Simulation summary

| Crystal | System | Theory | Remark | Common logarithm of the fraction of sites occupied by the intact molecule at equilibrium at 250 °C, disregarding reactions |
|---|---|---|---|---|
| amorphous HfO2 with 6.7 OH per nm² | bis(ethylcyclopentadienyl)ruthenium adsorbed on a full inhibitor layer of ethanol (bound by EtOH + OH* → C2H5O* + H2O; 5.9 per nm²), 1.19 nm² cell, gas at 10 Pa | transition-state theory on r2SCAN+rVV10 | not checked against measurements; one patch of a glass that a learned potential made; with estimated vibrations | -7.7 |
| bare W(110) | tetrakis(dimethylamido)hafnium adsorbed on a full inhibitor layer of trichloro(propyl)silane (bound by Si(nPr)Cl3 → SiC3H7* + 3 Cl*; 1.3 per nm²), 1.48 nm² cell, gas at 10 Pa | transition-state theory on optB88-vdW//r2SCAN+rVV10 | not checked against measurements; the inhibitors move aside, over an unknown barrier; with estimated vibrations | -4.9 |
| SiOCH model surface of methylated a-SiO₂ (2.8 Si-CH₃/nm², 1.4 OH/nm²) | butanoic acid adsorbed, 10 Pa gas pressure, 1.45 nm² cell | transition-state theory on r2SCAN+rVV10 | not checked against measurements; one patch of a glass that a learned potential made; the slab may have a lower form | -5.2 |
| bare Cu(111) | H2O adsorbed on a full inhibitor layer of pivalic acid (bound by tBuCOOH → C5H9O2* + ½ H2; 3.4 per nm²), 1.48 nm² cell, gas at 10 Pa | transition-state theory on optB88-vdW//r2SCAN+rVV10 | r2SCAN+rVV10 missed its lab check on layers' densities and losses | -3.0 |
| a-Si₃N₄ with 4.3 NH₂/nm² and 4.3 NH/nm² | bis(2,4-dimethylpentadienyl)ruthenium adsorbed, 10 Pa gas pressure, 1.16 nm² cell | transition-state theory on r2SCAN+rVV10 | not checked against measurements; one patch of a glass that a learned potential made; the slab has a lower form | -6.1 |
| clean ruthenium (0001) surface | pentakis(dimethylamido)tantalum adsorbed on a full inhibitor layer of acetylacetone (enol) (bound by Hacac → C5H7O2* + ½ H2; 2.5 per nm²), 10 Pa gas pressure, 1.57 nm² cell | transition-state theory on optB88-vdW//r2SCAN+rVV10 | not checked against measurements; with estimated vibrations | -4.1 |
| amorphous Al₂O₃ with 7.2 OH/nm² | bis(ethylcyclopentadienyl)ruthenium adsorbed on a full inhibitor layer of bis(dimethylamino)dimethylsilane (bound by SiMe2(NMe2)2 + H* → SiC4H12N* + C2H7N; 1.8 per nm²), 10 Pa gas pressure, 1.11 nm² cell | transition-state theory on r2SCAN+rVV10 | not checked against measurements; one patch of a glass that a learned potential made; the slab has a lower form; with estimated vibrations | -8.4 |
| amorphous TiO₂ with 4.1 OH/nm² | HfCl4 adsorbed on a full inhibitor layer of (dimethylamino)trimethylsilane (bound by SiMe3(NMe2) + H* → SiC3H9* + C2H7N; 3.4 per nm²), less one molecule per cell,, 10 Pa gas pressure, 1.46 nm² cell | transition-state theory on rev-vdW-DF2//r2SCAN+rVV10 | not checked against measurements; one patch of a glass that a learned potential made; with estimated vibrations | -1.5 |
| clean TiN(100) surface | tetrakis(dimethylamido)hafnium adsorbed on a full inhibitor layer of butylphosphonic acid (bound by BuPO3H2 → PC4H10O3* + ½ H2; 5.6 per nm²), less one molecule per cell,, 10 Pa gas pressure, 1.78 nm² cell | transition-state theory on optB88-vdW//r2SCAN+rVV10 | not checked against measurements; with estimated vibrations | -8.3 |
| clean molybdenum (110) surface | bis(acetylacetonato)dioxomolybdenum adsorbed on a full inhibitor layer of aniline (bound by aniline → C6H6N* + ½ H2; 2.6 per nm²), less one molecule per cell,, 10 Pa gas pressure, 1.54 nm² cell | transition-state theory on optB88-vdW//r2SCAN+rVV10 | not checked against measurements; with estimated vibrations | 0.0 |
| bare Ir(111) | (dimethylamino)trimethylsilane adsorbed, 1.02 nm² cell, gas at 10 Pa | transition-state theory on rev-vdW-DF2//r2SCAN+rVV10 | this method missed its lab check on desorption | -4.7 |
| amorphous WO3 with 4.1 OH per nm² (a model of tungsten's native oxide) | dicarbonyl(cyclopentadienyl)(ethyl)ruthenium adsorbed, 1.46 nm² cell, gas at 10 Pa | transition-state theory on optB88-vdW//r2SCAN+rVV10 | not checked against measurements; one patch of a glass that a learned potential made | -6.1 |